Computed values

compound  system  functional  remark  W 4f7/2 BE (vs. E_F, one-point calibration to experiment) [eV]  W 4f7/2 binding energy shift relative to the substrate peak [eV]
clean W(110)  surface W atom (bonded to 10 W, and to C and In of the adsorbate; level with the adsorbate-free surface's top heavy atom) beside the adsorbed product of the step InMe3 → InMe2* + Me*, areal coverage of 0.88 per square nanometer  RPBE ΔSCF on r2SCAN+rVV10 geometries  its lab check passed, but had no case like this; the product may have lower forms  31.25  -0.14